According to ωB97M-V//r2SCAN+rVV10, the reaction O-H* + O-Fe(C5H5)* → (O)2Fe* + CpH (later ligand exchange; following O-H* + FeCp2 → O-Fe(C5H5)* + CpH; the grafted Fe is bonded to one O and one OH of the surface) on amorphous SiO2 surface bearing 4.1 OH groups per nm² (surface supercell of 1.45 nm²) (remark: r2SCAN+rVV10 missed its lab check on barriers; a spin crossing wasn't calculated; a structure isn't fully relaxed; may be largely strain; one patch of a glass that a learned potential made; the path was followed in a higher electronic state) has an activation energy of the reverse reaction starting from the adsorbed products of 2.30 eV. At the scalar-relativistic LDA level, a single gas-phase pair of neutral Hf and Hg atoms (lowest state found, referenced to the free atoms) (remark: not checked against measurements) shows an interatomic potential energy U(r) at r = 1 Å of 310.8 eV. According to r2SCAN, the (Sb_{Ge}–V_{Ge}) defect complex in diamond-cubic Ge (ground-state configuration in each charge state) has a V_rel (q = 0) of -8.4 Å3, a minimum dE_f/dε over defect orientations for biaxial tensile strain in the (001) plane, charge state 0 of 14 meV/%, a maximum dE_f/dε over defect orientations for biaxial tensile strain in the (001) plane, charge state 0 of 119 meV/%, a dE_f/dε for uniaxial stress ∥ [110] (ε > 0 in tension, q = 0, min. over orientations) of -11 meV/% and a strain sensitivity of the defect formation energy under [110] uniaxial tensile stress, signed maximum over orientations (q = 0) of 116 meV/%. According to HSE06, O_i near the a-ZrO2/a-Al2O3 interface (depth 2.7 Å in a-Al2O3 from interface 1, q = +2: 1 Al and 1 O neighbours, q = -2: 2 Al and 1 Zr neighbours) (remark: one site in one model; shallow levels aren't counted; its depth differs with its charge) has a thermodynamically stable charge state with EF at the valence band maximum of amorphous ZrO2 of 2 e and a q(EF = E_CBM), a-ZrO2 of -2 e.